Simulation summary

Calculations on FeNi$_{3}$ in No. 187 with MACE-MPA-0 (machine-learned potential) yield a ΔE$_{f}$ of -0.01 eV atom⁻¹. With PET-OMat-S (machine-learned potential), we obtain for CrTiTaN3 in P-3m1 a cell volume per atom of 9.7 Å^3/atom. With GGA-PBE, we obtain for Ir$_{3}$Te$_{5}$Se in No. 8 ((010)-plane biaxial strain: +0.8%) an electronic DOS in a window of about ±0.2 eV centered on the Fermi energy of 0.202 states/eV per atom, an energy difference ΔE with respect to the unstrained lattice of 1.643 meV per atom and a mean in-plane stress σ$_{∥}$ (positive = tensile) of 1.378 GPa. Calculations on VTl$_{3}$Li$_{2}$F$_{9}$ in No. 26 with r²SCAN yield a calculated E$_{CBM}$ − E$_{VBM}$ over the mesh k-points only (may exceed the true E$_{g}$, taken as 0 if below 0.1 eV) of 0.82 eV. Measurements on unstrained ZnTe (F-43m) find a density of 5.6 g/cm³. Calculations on sphalerite ZnTe ((001)-plane biaxial strain: +1%) with GGA-PBEsol yield a calculated density of 5.699 g/cm3, a mean nearest-neighbor separation of 2.634 Å, a shortest Te–X distance (X in the first shell) of 2.634 Å, a distance from tellurium to the furthest atom in its first coordination sphere of 2.634 Å and an out-of-plane strain normal to (001) of -1.149 %. Calculations on RuCo2Si6 in P-3m1 (-3% uniaxial strain along [0001]) with GGA-PBEsol yield an electronic DOS in a window of about ±0.2 eV centered on the Fermi energy of 0.388 states/eV per atom, an energy difference ΔE with respect to the unstrained lattice of 7.492 meV per atom and a stress along the uniaxial loading direction (positive for tension) of -6.222 GPa. With MACE-MPA-0 (machine-learned potential), we obtain for MoAs in No. 194 a cell volume per atom of 16.0 Å^3/atom. Calculations on PbCs$_{2}$Se$_{3}$ in No. 12 (keeping the Cs$_{2}$SnSe$_{3}$ lattice) with LDA (remark: doubtful) yield a hole effective mass (harmonic mean over directions) of 0.422 m₀. Calculations on Mo2S3Se in P3m1 with GGA-PBEsol yield a calculated E$_{g}$^dir of 1.330 eV. With LDA, we obtain for InSb$_{3}$Se$_{2}$Te$_{4}$ in No. 160 a calculated energy gap of 0.00 eV. Calculations on face-centered cubic Pt with PW91 yield an electronic DOS in a window of about ±0.2 eV centered on the Fermi energy of 1.783 states/eV per atom and a mean Fermi speed of 4.357 10⁵ m/s. With r2SCAN+SOC, we obtain for ordered Ge$_{0.5}$Sn$_{0.5}$S$_{0.5}$Te$_{0.5}$ in No. 123 (under an applied pressure of 1 GPa) a cell volume per atom of 25.4 Å^3/atom.